Computed values

Crystal, Symmetry, Case, Method, Remark, Result
chalcopyrite AgInSe2, I-42d, "Ti substituting for In, 1 in 8", TM, -, net spin magnetization integrated over the cell 0.926 μB; largest local spin magnetic moment μ_spin 0.735 μB
Ba₂LiO₆Ru (110) surface, Fm-3m, thickness t = 8.5 Å, optB88-vdW, doubtful: it includes the strain energy of another functional's geometry, E_surf 1.0 J/m^2
Hf4S3Se4Te, P3m1, -, r²SCAN+D3(BJ), -, ΔH_f -1.6 eV per atom
Al₂CaZn₂ (100) surface, I4/mmm, thickness t = 6.1 Å, HSE06 hybrid DFT, doubtful: it includes the strain energy of another functional's geometry, E_surf 1.1 J/m^2
CdHg₂O₆Se (100) surface, P-1, thickness t = 11.9 Å, WC, -, electron affinity χ 5.6 eV
A15 Cr₃Rh, -, "Y at the Cr position, 1 out of 24", r2SCAN meta-GGA, "doubtful: the cells may differ in a second way, such as a distortion that only some of them made, so their differences needn't come from the stated change", energy of substitution -4.7 eV
lutetium titanate, C2/m, "neutral Ti vacancy, 33-atom cell, μ_i = μ_i(pure element)", HSE06 hybrid DFT, -, formation energy E_f 16.8 eV
Ti2Nb3N5, C2/m, "(100) surface, 10.2 Å film", DFT (PBEsol), -, E_surf 1.8 J/m^2
AuCa₂Pd, -, "(110) film, ~10 Å thick", r2SCAN meta-GGA, -, density of states N(E) averaged over approximately E_F ± 0.2 eV 0.419 states/eV per atom
Fe₅Ir (010) surface, Cmmm, thickness t = 17.3 Å, HSE06 hybrid DFT, -, calculated band gap E_g 0.0 eV
B₄HfTi, I-4m2, "Nb at the Ti position, 1 out of 9", PET-OMat-S (machine-learned potential), -, energy of substitution 0.6 eV
AlB3P4, R3m, "S substituting for P (site 3 of 4), 1 in 16", HSE06 hybrid DFT, -, calculated largest energy gap near the Fermi level 0.323 eV; calculated E_LUMO − E_HOMO 0.000 eV
Al₄O₁₂Zr₃, R-3, -, DFT (PBEsol), -, ΔH_f -3.2 eV per atom
AgCuIn₈Ni₂, P422, "Fe at the Ni position (site 2 of 2), 1 out of 4", r²SCAN+rVV10, -, density of states N(E) averaged over approximately E_F ± 0.4 eV 0.419 states/eV per atom; spin polarisation in the vicinity of the Fermi level -7.44 %; net spin magnetization integrated over the cell 3.147 μB; largest local spin magnetic moment μ_spin 2.832 μB
Cs₃H₅Mn, I4/mcm, -, DFT-LDA, -, largest local spin magnetic moment μ_spin 4.019 μB
Al₃Co₂PdZr₃, P31m, "neutral Al antisite on the Zr site, 27-atom cell, μ_i = μ_i(pure element)", DFT (PBEsol), -, formation energy E_f 1.1 eV